crystal & case & functional & remark & result \\
\hline
(2×1) Si(100) with F on every dimer atom, one each & etch step F2(g) → F (on a further Si and a further Si) + F (on a further Si), with the surface's Si-Si parted (the first reaction of F2 near the Ge-Si back bond of (*Si)GeF3; once the site has reacted with 2 F2; Ge in place of the reacting Si atom), periodic surface cell, 1.18 nm² in area & RPBE//r²SCAN+rVV10 & not checked against measurements & reactant adsorption energy before reaction (negative means binding) 0.14 eV; ΔE$_{rxn}$ (separated reactants → product) -4.67 eV \\
α-cristobalite SiO2(101) with 4.9 single silanols per nm² & reaction O-MoCl4* + H2O → O-MoCl3(OH)* + HCl (co-reactant's ligand exchange; following O-H* + MoCl5 → O-MoCl4* + HCl; the grafted Mo is bonded to one O of the surface), 1.63 nm² cell & HSE06-D3(BJ)//r²SCAN+rVV10 with a CCSD(T) cluster correction & not checked against measurements & reactant adsorption energy (negative if bound) -1.02 eV; E(separated products) − E(separated reactants) 0.14 eV; E(adsorbed products) − E(separated reactants), before desorption -0.28 eV; energy needed to release the adsorbed product into the gas phase 0.42 eV \\